Calculated properties

With r2SCAN+D4, we obtain for hexagonal CaC6 [P6_3/mmc, #194] a DOS within ~0.4 eV of E_F of 0.196 states/eV per atom. Calculations on a neutral La vacancy (V_La) (site 4 of 4) in tetragonal CaLa9Y2 [P4/mmm, #123] (24-atom cell) with r2SCAN meta-GGA yield a DOS within ~0.4 eV of E_F of 1.452 states/eV per atom. Calculations on Co-site Ni (Ni_Co) in cubic HfFeCoGa [F-43m, #216] (1 in 8) with DFT (PBEsol) yield a DOS within ~0.4 eV of E_F of 0.539 states/eV per atom. Calculations on Cu substituting for Ga in Ba3Ga2Si4 [C2/m] (1 in 6) with DFT (PBEsol) yield a DOS within ~0.4 eV of E_F of 0.435 states/eV per atom.